First-principles data

According to r2SCAN+rVV10, tetragonal (P42/nmc) HfO2 with La on 6.25% of the cation sites and Ta on 6.25% of the cation sites (clamped to the polar phase's (001) plane at 0% biaxial strain, in its own lowest orientation, one quasi-random Hf28La2Ta2O64 cell) (remark: the tetragonal cell is distorted, and is tetragonal only on average) has an ECN of La of 7.5, a mean interatomic distance from La to its bonded neighbors of 2.408 Å, an ECN of Hf of 6.4, a mean interatomic distance from Hf to its bonded neighbors of 2.125 Å, an ECN of Ta of 5.7 and a mean interatomic distance from Ta to its bonded neighbors of 1.989 Å.
According to transition-state theory on optB88-vdW//r2SCAN+rVV10, the reaction RuO4 → RuO3* + O* at a full inhibitor layer of thiophene (bound by thiophene → C4H4S*; 2.5 per nm²) on bare Ru(0001) (1.57 nm² cell, gas at 10 Pa) (remark: not checked against measurements; an unconfirmed saddle; other bonds change too; with estimated vibrations) has a common logarithm of the rate coefficient for the reverse process (per second) at 250 °C of 5.1.
At the ωB97M-V//ωB97X-D3(BJ) level, the gas-phase dissociation AlCl2(hfac)⁻ → AlCl(hfac) + Cl⁻ (hfac: hexafluoroacetylacetonato) (remark: not checked against measurements) shows an energy change on dissociation at 0 K of 3.82 eV.
According to optB88-vdW//r2SCAN+rVV10, the reaction [C5H7O2]* + Mo(PhEt)2 → [C5H7O2]Mo(PhEt)* + PhEt (Mo(PhEt)2 = bis(ethylbenzene)molybdenum) at a full inhibitor layer of acetylacetone (enol) (bound by Hacac → C5H7O2* + ½ H2; 3.3 per nm²) on bare (110) face of molybdenum (in-plane cell area 1.54 nm²) (remark: not checked against measurements) has a ΔE_rxn (separated reactants → separated products) of 1.38 eV.